Calculated properties

Crystal & Space group & System & Method & Principal ¹⁴N hyperfine value (smallest in size) [MHz] & Principal ¹⁴N hyperfine value (middle in size) [MHz] & Principal ¹⁴N hyperfine value (largest in size) [MHz] & Core-polarization part of the isotropic ¹⁴N hyperfine coupling [MHz] \\
\hline
BN & F-43m & vacancy of B next to a vacancy of N, charge +1, spin 1/2, about Cs symmetry, nucleus: N with 4 B at 1.56 to 1.59 Å, 2.45 Å from the atom with the most spin & HSE06 & 4.68 & 4.77 & 11.8 & -2.15 \\